Simulation summary

coherently strained Ni on Al(110)
functional: DFT-PBEsol
remark: the same calculation in r2SCAN+rVV10 missed its lab check on wetting; includes a change of the substrate itself; a form with a torn or sheared substrate is lower
energy per atom to add monolayer 1 from the unstrained bulk metal (negative if it wets): -0.48 eV
energy per atom to add monolayer 2 from the unstrained bulk metal: 0.81 eV
change in surface energy from the first monolayer, against the bulk metal: -0.67 J/m²
binding energy per atom of the first monolayer against free atoms (positive if bound): 5.94 eV
energy per atom to bury the first monolayer under the substrate's top layer: -0.11 eV